Calculated properties

## HfTi2Zn (P4/mmm)
r2SCAN meta-GGA results
Ti quadrupolar coupling constant CQ (absolute value): 7.50 MHz
highest nuclear quadrupole resonance frequency of titanium: 1.49 MHz
principal component of the electric field gradient at the zinc site: 0.39 ×10²¹ V/m²
ηQ(Zn): 0.00
Zn quadrupolar coupling constant CQ (absolute value): 1.14 MHz
highest nuclear quadrupole resonance frequency of zinc: 0.342 MHz

## cubic BaLaIn4 (F-43m)
r2SCAN meta-GGA results
mean Bader charge on barium atoms: 1.03 e
mean Bader charge on lanthanum atoms: 1.23 e
mean Bader charge on indium atoms: -0.57 e

## orthorhombic Fr3NaCl4 (Amm2)
r²SCAN+rVV10 results
ΔE_hull: 79 meV per atom
mass per unit volume: 4.62 g/cm^3
formation energy per atom including spin-orbit coupling: -2.158 eV per atom

## triclinic VNCl4 (P-1)
r²SCAN+U+rVV10 results
rate of change of the band gap with pressure: -91.8 meV/GPa
theoretical band-gap deformation potential dE_g/d ln V: 1.16 eV
theoretical hydrostatic deformation potential of the lowest direct gap (dE/d ln V): 0.87 eV
inverse volume compressibility: 12.6 GPa

## TiNbAlN (P-6m2)
r2SCAN meta-GGA results
C11: 316 GPa
C12: 121 GPa
C13: 111 GPa
C33: 336 GPa
C44: 139 GPa

## monoclinic K2Ge3Te5 (C2/m)
r²SCAN+rVV10 results
mean K Bader volume: 22.7 Å^3
mean Ge Bader volume: 21.5 Å^3
mean Te Bader volume: 44.5 Å^3

## monoclinic Rb2InSb2 (C2/m)
r²SCAN+rVV10 results
mean Bader charge on rubidium atoms: 0.73 e
mean Bader charge on indium atoms: 0.32 e
mean Bader charge on antimony atoms: -0.89 e

## monoclinic CaTeO3 (P2_1/c)
r2SCAN meta-GGA results
conduction-band effective mass along a: 1.2 m_e
effective electron mass in the b direction: 1.8 m_e

## triclinic C14H20MnN2O14 (P-1)
r²SCAN+U+rVV10 results
ΔE_hull: 263 meV per atom
mass per unit volume: 1.76 g/cm^3

## hexagonal Co3Ni (P6_3/mmc)
r2SCAN meta-GGA results
ρλ figure of merit along the worst transport axis: 11.0 ×10⁻¹⁶ Ω m²
spin polarisation of the current: 77 %

## cubic HfCoNiSn (F-43m)
r2SCAN meta-GGA results
density of states at the Fermi level: 0.40 per eV per atom

## Na3CuAs3 (C2/m)
r2SCAN meta-GGA results
Cu 3d electron count per atom (filled states): 9.7
band center ε_3d − EF of occupied Cu states: -2.78 eV
As 4s electron count per atom (filled states): 1.7
band center ε_4s − EF of occupied As states: -10.85 eV
As 4p electron count per atom (filled states): 4.0
band center ε_4p − EF of occupied As states: -2.89 eV

## orthorhombic Cs3Ti2Br9 (Cmc2_1)
r²SCAN+U+rVV10 results
Curie–Weiss temperature: 6.5 K

## Ni4PdPt4 (I4/mmm)
r2SCAN meta-GGA results
ρλ figure of merit along the worst transport axis: 7.52 ×10⁻¹⁶ Ω m²
spin polarisation of the current: 35 %

## monoclinic Tl3MnCr2S6 (C2/m)
r2SCAN meta-GGA results
Mn atomic magnetic moment μ(Mn): 3.83 μ_B
Cr atomic magnetic moment μ(Cr): 2.83 μ_B

## orthorhombic BaYCuTe3 (Cmcm)
HSE06 hybrid DFT results
theoretical smallest direct gap: 1.50 eV
theoretical Eg^SOC: 0.90 eV
theoretical smallest direct gap including spin–orbit coupling (SOC): 1.30 eV